When vapor-phase Mo(CO)(PF3) splitting into neutral Mo(CO) and PF3 fragments is calculated with ωB97M-V//ωB97X-D3(BJ) (remark: not checked against measurements; a ground state's spin is unsure), the bond dissociation energy at 0 K is 1.45 eV.